Simulation summary

According to GGA-PBEsol, ZnCdMgTeO6 (R3, #146) has an elastic Debye temperature θD of 472.4 K.